1. α-cristobalite SiO2(101) with 2.4 OSiMe3 and 2.4 OH per nm², Cl atom (in Cl2OS; bonded to S; Cl-S 2.06 Å) of reacted SOCl2 (turned into CH3Cl2OS (with CH3 from the slab, on Si)), coverage 0.61 per nm²: PBEsol ΔSCF on r2SCAN+rVV10 geometries (remark: its lab check passed, but had no case like this; one of several forms of this termination; other products may be lower; less sure, as electrons probably drifted into a level that the hole pulls down) Cl 2p3/2 core-level binding energy (CLBE, from the surface's pre-adsorption vacuum level, aligned to one measured peak) 204.81 eV
2. hydroxylated m-HfO2(-111) slab with 2.3 singly coordinated and 2.3 bridge-bonded OH groups per nm² of surface, Cl atom (bonded to Nb; Cl-Nb 2.33 Å) of intact adsorbed NbCl5, coverage 0.76 per nm²: HSE06 ΔSCF on r2SCAN+rVV10 geometries (remark: its lab check passed, but had no case like this; a bond of the surface opens) Cl 2p3/2 core-level binding energy (CLBE, from the surface's pre-adsorption vacuum level, aligned to one measured peak) 203.64 eV